DFT results

PET-OMat-S (machine-learned potential) predicts that GdZn2Ge2 (space group I4/mmm) has a formation energy of -0.4 eV/atom. LAK predicts that SnPbSSe (space group P2/m) (remark: doubtful: it includes the strain energy of another functional's geometry) has a formation energy of -0.5 eV/atom. PET-OMat-S (machine-learned potential) gives Ti4Co3IrAs4 (space group P-43m) a formation energy of -0.8 eV/atom. DFT-LDA gives Co2PtIr2Al3 (space group Pmm2) (remark: doubtful: it includes the strain energy of another functional's geometry) a formation energy of -0.5 eV/atom.